AlN:Zn,Ge (16.7 and 16.7 cat%, respectively), layered hexagonal structure with the layers fixed flat, stress-free, Al32Zn8Ge8N48 SQS supercell, one configuration / r2SCAN+rVV10 / ECN of Al: 4.3 / average bond length of Al: 1.938 Å / ECN of Zn: 4.4 / average bond length of Zn: 2.051 Å / ECN of Ge: 4.2 / average bond length of Ge: 1.912 Å
B1-phase AlN with Dy occupying 25% of cation sites, stress-free, Al36Dy12N48 SQS supercell, one configuration / r2SCAN+rVV10 / ECN of Al: 5.0 / average bond length of Al: 2.021 Å / ECN of Dy: 5.6 / average bond length of Dy: 2.320 Å / ECN of N: 4.6 / average bond length of N: 2.058 Å
layered hexagonal (held flat) AlN with Ca on 8.33% of the cation sites and Ti on 8.33% of the cation sites, clamped to the wurtzite phase's (0001) plane at +1% biaxial strain, one quasi-random Al40Ca4Ti4N48 cell / r2SCAN+rVV10 / ECN of Al: 3.7 / average bond length of Al: 1.862 Å / ECN of Ca: 4.6 / average bond length of Ca: 2.158 Å / ECN of Ti: 4.3 / average bond length of Ti: 1.937 Å
AlN:Mg,Hf (8.33 and 8.33 cat%, respectively), layered hexagonal structure with the layers fixed flat, wz (0001) in-plane lattice, ε∥ = -3%, 1 SQS, Al40Mg4Hf4N48 / r2SCAN+rVV10 / ECN of Al: 3.2 / average bond length of Al: 1.771 Å / ECN of Mg: 3.5 / average bond length of Mg: 1.912 Å / ECN of Hf: 3.8 / average bond length of Hf: 1.964 Å